We ran r²SCAN+rVV10 on orthorhombic BaCdSiSe<sub>4</sub> (space group Ama2) and found that its formation energy per atom is -1.19 eV atom⁻¹.
We ran r²SCAN+rVV10 on GeSbAsO6 (space group P3) and found that its formation energy per atom is -1.44 eV atom⁻¹.
We ran r2SCAN on orthorhombic AgPtO<sub>3</sub> (space group Cmmm) and found that its formation energy per atom is -0.47 eV atom⁻¹.
When rhombohedral HgNiF<sub>6</sub> (space group R-3) is calculated with r²SCAN+rVV10, the formation energy per atom is -1.73 eV atom⁻¹.
When monoclinic Y<sub>12</sub>O<sub>12</sub>(CN<sub>2</sub>)<sub>4</sub>TeSe (space group P2<sub>1</sub>/m) is calculated with r2SCAN, the formation energy per atom is -2.62 eV atom⁻¹.
We ran r2SCAN on trigonal Ba<sub>7</sub>Ta<sub>8</sub>O<sub>24</sub> (space group P-3m1) and found that its formation energy per atom is -3.13 eV atom⁻¹.
When cubic ordered Ga<sub>0.875</sub>Al<sub>0.125</sub>P (space group F-43m) is calculated with r2SCAN, the formation energy per atom is -0.55 eV atom⁻¹.
We ran r²SCAN+rVV10 on Zn5Si28P4 (space group P2/m) and found that its formation energy per atom is -0.01 eV atom⁻¹.
When monoclinic Hf<sub>2</sub>N<sub>2</sub>Te (space group C2/c) is calculated with r2SCAN, the formation energy per atom is -1.65 eV atom⁻¹.
When rhombohedral Pb<sub>4</sub>HfTi<sub>3</sub>O<sub>12</sub> (space group R3m) is calculated with HSE06, the formation energy per atom is -2.40 eV atom⁻¹.
We ran r²SCANh on triclinic Li<sub>12</sub>Zr<sub>4</sub>Nb<sub>4</sub>Te<sub>7</sub>SeO<sub>48</sub> (space group P1) and found that its formation energy per atom is -2.12 eV atom⁻¹.
When tetragonal Ca<sub>4</sub>Bi<sub>2</sub>Al<sub>8</sub>Te<sub>13</sub> (space group I-4) is calculated with r²SCAN+rVV10, the formation energy per atom is -0.76 eV atom⁻¹.
We ran r2SCAN on orthorhombic ZrIrSi (space group Pnma) and found that its formation energy per atom is -1.20 eV atom⁻¹.
We ran r2SCAN on triclinic Mg<sub>6</sub>PdTe<sub>35</sub>O<sub>78</sub> (space group P1) and found that its formation energy per atom is -1.25 eV atom⁻¹.
When PrVO3 (space group Pnma) is calculated with r²SCAN+U, the formation energy per atom is -3.20 eV atom⁻¹.
We ran r2SCAN on LiGdSiO4 (space group P4122) and found that its formation energy per atom is -3.04 eV atom⁻¹.
When tetragonal KNa<sub>3</sub>Ga<sub>4</sub>Te<sub>8</sub> (space group P422) is calculated with r²SCAN+rVV10, the formation energy per atom is -0.73 eV atom⁻¹.
When trigonal Ag<sub>7</sub>PdF<sub>4</sub> (space group P-3m1) is calculated with r2SCAN, the formation energy per atom is -0.82 eV atom⁻¹.
When rhombohedral Ti<sub>3</sub>Mo<sub>2</sub>N<sub>6</sub> (space group R-3m) is calculated with r2SCAN, the formation energy per atom is -1.09 eV atom⁻¹.
We ran r2SCAN on tetragonal Y<sub>2</sub>ThGeON<sub>4</sub> (space group I4/mcm) and found that its formation energy per atom is -1.84 eV atom⁻¹.
When tetragonal MoO<sub>2</sub> (molybdenum dioxide) (space group I4/m) is calculated with r²SCAN+U, the formation energy per atom is -1.93 eV atom⁻¹. As measured, MoO2 (monoclinic, P21/c) has a formation enthalpy of -590 kJ/mol (298 K).
When orthorhombic OsSi<sub>2</sub> (osmium disilicide) (space group Cmce) is calculated with r2SCAN, the formation energy per atom is -0.48 eV atom⁻¹. In the lab, OsSi2 (Cmce) shows a formation enthalpy of -24.6 kcal/mol (298 K).
When tetragonal ScTaCN (space group P4/nmm) is calculated with r2SCAN, the formation energy per atom is -1.44 eV atom⁻¹.
When cubic K<sub>2</sub>BiNbO<sub>6</sub> (space group P23) is calculated with r2SCAN, the formation energy per atom is -1.99 eV atom⁻¹.
We ran r2SCAN on monoclinic Nd<sub>2</sub>GaIrO<sub>6</sub> (space group P2<sub>1</sub>/c) and found that its formation energy per atom is -2.56 eV atom⁻¹.
When tetragonal CsRh<sub>4</sub>GeSiAs (space group P4/mmm) is calculated with r2SCAN, the formation energy per atom is -0.64 eV atom⁻¹.
When trigonal WSeS (tungsten sulfoselenide) (space group P-3m1) is calculated with r²SCAN+D4, the formation energy per atom is -0.76 eV atom⁻¹.
We ran r²SCAN+rVV10 on monoclinic BaSrC<sub>3</sub> (space group P2<sub>1</sub>/m) and found that its formation energy per atom is -0.14 eV atom⁻¹.
When tetragonal Ti<sub>7</sub>Al<sub>13</sub> (space group P4/mmm) is calculated with r2SCAN, the formation energy per atom is -0.41 eV atom⁻¹.
We ran r²SCAN+U on triclinic Ba<sub>3</sub>HgMn<sub>4</sub>(SO<sub>4</sub>)<sub>8</sub> (space group P1) and found that its formation energy per atom is -2.01 eV atom⁻¹.
We ran r²SCAN+rVV10 on orthorhombic Cs<sub>2</sub>Rb<sub>3</sub>Na<sub>2</sub>Ag<sub>8</sub>V<sub>5</sub>O<sub>20</sub> (space group I222) and found that its formation energy per atom is -1.81 eV atom⁻¹.
When BaHf6N9 (space group R-3) is calculated with r2SCAN, the formation energy per atom is -1.69 eV atom⁻¹.